First-principles data

Experiment gives bulk AgInSe2 (chalcopyrite, I-42d) a band gap of 1.24 eV. Calculations on the (11-20) face of AgInSe2 (silver indium selenide) (space group R3m) (4.3-Å-thick slab) with vdW-DF-C09 yield a calculated electronic band gap of 1.89 eV.

Calculations on CaAu2Al (space group Pnma) with DFT (LDA) yield a D(E) averaged from about 0.4 eV below to about 0.4 eV above EF of 0.351 states/eV per atom.

With DFT (r2SCAN), we obtain for a neutral oxygen interstitial in Rh9Co2Zn (space group P4/mmm) (calculated in a cell of 48 atoms) a maximum host-atom displacement of 0.206 Å.

Calculations on a neutral Ni-on-Co antisite (site 1 of 3) in La2Co3NiSi4 (space group P-4m2) (30-atom cell, from the pure elements) with DFT-PBEsol yield a ΔEf of 0.02 eV.

With DSH, we obtain for the neutral nitrogen self-interstitial in In2Ga2AlN5 (space group Cm) (calculated in a cell of 30 atoms) (remark: doubtful) a calculated widest band gap in the vicinity of the Fermi level of 0.771 eV.

Calculations on RuPt4Pd3 (space group I4/mmm) with mBEEF (remark: doubtful: it includes the strain energy of another functional's geometry) yield a ΔHf of 0.01 eV atom⁻¹.

Calculations on a neutral aluminum antisite on the carbon site in AlNbCN (space group P3m1) (calculated in a cell of 36 atoms) with DFT-PBEsol yield a D(E) averaged from about 0.4 eV below to about 0.4 eV above EF of 0.411 states/eV per atom.

Calculations on a (10-10)-cut slab of Zr3CoNi2Al3 (thickness: approx. 12 Å, indexing: ordered cell, substitution: Pt for outermost Ni) with DFT (r2SCAN) yield an E_vac − EF of 3.87 eV.

Calculations on substitutional arsenic on the sulfur site (site 2 of 2) in ordered MoS0.5Te1.5 (space group P3m1) (1 out of 6) with SCAN+rVV10 yield a calculated E_LUMO − E_HOMO of 0.000 eV.

With MS-B86bl, we obtain for CoPtCu2 (space group P4mm) a D(E) averaged from about 0.4 eV below to about 0.4 eV above EF of 0.583 states/eV per atom, a degree of spin polarisation around EF of -29.27 % and a largest atomic spin magnetic moment of 1.903 μ_B.

With PET-OMAD-S+D3(BJ) (machine-learned potential), we obtain for Bi5Sb3S12 (space group Pm) a Hill shear modulus of 28.81 GPa, a Hill-averaged Young's modulus of 73.36 GPa, a maximum phonon frequency at Γ (simulation cell) of 304.8 1/cm, a mixing enthalpy with respect to Pnma Sb2S3 and Pnma Bi2S3 of 2.996 meV atom⁻¹ and a Voigt-Reuss-Hill Poisson ratio ν_VRH of 0.273.

With r2SCAN+rVV10, we obtain for Zr4CuGa(101) surface (space group P4/mcc) (6.1-Å-thick slab) a D(E) averaged from about 0.2 eV below to about 0.2 eV above EF of 1.184 states/eV per atom.

With hybrid DFT (HSE06), we obtain for substitutional nickel on the cobalt site (next to 4 Al, 4 Co and 4 Ta) in TaNbCo3Al3 (space group P4mm) (1 out of 12) (remark: doubtful) a ΔE_sub of -0.17 eV.

Calculations on LaYIrGa (space group Amm2) with hybrid DFT (HSE06) (remark: doubtful: it includes the strain energy of another functional's geometry) yield a ΔHf of -0.75 eV atom⁻¹.

Calculations on LuAlO3 (LuAP) (space group Pm-3m) with HISS yield a directional harmonic mean hole mass ⟨1/mh*⟩⁻¹ of 0.730 m₀.

Calculations on a neutral Se vacancy (site 3 of 4) in Hf3PtS4Se4 (space group Cm) (24-atom cell, from the pure elements) with DFT (LDA) (remark: doubtful: it includes the strain energy of another functional's geometry) yield a ΔEf of 1.75 eV.

Calculations on SrZn2AlSi(100) surface (space group I4mm) (10.6-Å-thick slab) with r2SCAN+D3(BJ) yield an E_vac − EF of 3.54 eV.

Calculations on the (001) surface of Y6CoCu5 (space group Immm) (7.2 Å film) with DFT-PBEsol yield a specific surface energy of 1.22 J m⁻².

Calculations on ordered Cd0.75Zn0.25Se (space group I-42m) with PET-OMat-S (machine-learned potential) yield a volume of 28.2 A^3/atom.

Calculations on substitutional indium on the aluminum site in Sc2Al (space group P63/mmc) (In doping level: 8.33%) with DFT (r2SCAN) yield a cell parameter a of 4.904 Å, a c lattice constant of 6.179 Å, a mean dopant-site bond length (CN = 11) of 3.136 Å and a ΔV/V (per-atom volumes) of 0.703 %.

With r2SCAN+SOC, we obtain for substitutional gallium on the scandium site in rock-salt scandium monosulfide (space group Fm-3m) (1 out of 16) (remark: doubtful: it includes the strain energy of another functional's geometry) a ΔE_sub of 3.22 eV.

With hybrid DFT (HSE06), we obtain for ordered Mg0.5Zn0.5Se(110) surface (space group Pna21) (10.7-Å-thick slab) an E_vac − E_CBM of 3.38 eV.

With hybrid DFT (HSE06), we obtain for the (100) surface of SrPd2Sb (space group Pnma) (7.8 Å film) a calculated electronic band gap of 0.00 eV.

With r2SCAN+rVV10, we obtain for ZrGaSe (space group P4/nmm) a D(E) averaged from about 0.2 eV below to about 0.2 eV above EF of 0.473 states/eV per atom.

With r2SCAN+D4, we obtain for a neutral argon interstitial in CsCl2 (space group I4/mmm) (Cl-rich environment, 30 atoms per supercell) a ΔEf of 0.16 eV.

Calculations on Sn5Ge2Si5 (space group Pm) with DFT (r2SCAN) yield a ΔHf of 0.16 eV atom⁻¹.

Calculations on a neutral xenon interstitial in Sr2AuGa4Ge3 (space group P-4m2) (calculated in a cell of 40 atoms) with vdW-DF2 yield a D(E) averaged from about 0.4 eV below to about 0.4 eV above EF of 0.311 states/eV per atom.

With DFT (r2SCAN), we obtain for Ni3Ag3Sn2 (space group Pmm2) a cell parameter a of 4.407 Å, a unit cell dimension b of 5.633 Å and a c lattice constant of 5.055 Å.

Calculations on substitutional cesium on the rubidium site in RbAgC2 (space group P4/mmm) (1 out of 8) with DFT (r2SCAN) yield a cell parameter a of 4.538 Å, a c lattice constant of 5.292 Å, a mean dopant-site bond length (CN = 8) of 3.358 Å and a ΔV/V (per-atom volumes) of 1.815 %.

With hybrid DFT (HSE06), we obtain for NbV5W4(110) surface (space group P4/mmm) (8.6-Å-thick slab) an E_vac − EF of 4.86 eV.

With r2SCAN+rVV10, we obtain for a neutral hydrogen vacancy in BaMgBiH (space group P3m1) (calculated in a cell of 32 atoms) a total spin moment per cell of 1 μ_B and a largest atomic spin magnetic moment of 0.115 μ_B.

With DFT-PBEsol, we obtain for IrRh8 (space group I4/mmm) (remark: without LO-TO splitting) a top zone-centre optical mode of 232 1/cm.